{"formula": "EuGe2-type CaSi2", "sg": "P-3m1", "case": "(11-20) surface, 11.6 Å film", "xc": "DFT (PBEsol)", "mean distance to the nearest neighbour [Å]": 2.597, "distance between the film's outermost nuclei [Å]": 10.11, "shortest distance between two atoms [Å]": 2.349}
{"formula": "NiPdSi2", "sg": "No. 31", "case": "(010) surface plane, 10.7 Å slab", "xc": "DFT (PBEsol)", "mean distance to the nearest neighbour [Å]": 2.329, "distance between the film's outermost nuclei [Å]": 9.517, "shortest distance between two atoms [Å]": 2.248}
{"formula": "PdPb2", "sg": "I4/mcm", "case": "(101) surface, 9.1 Å film", "xc": "DFT (PBE)", "mean distance to the nearest neighbour [Å]": 2.883, "distance between the film's outermost nuclei [Å]": 7.372, "shortest distance between two atoms [Å]": 2.791}
{"formula": "vacancy-ordered double perovskite SnCs2Cl6", "case": "(111) surface plane, 12.4 Å slab", "xc": "DFT (r2SCAN)", "mean distance to the nearest neighbour [Å]": 2.720, "distance between the film's outermost nuclei [Å]": 8.879, "shortest distance between two atoms [Å]": 2.446}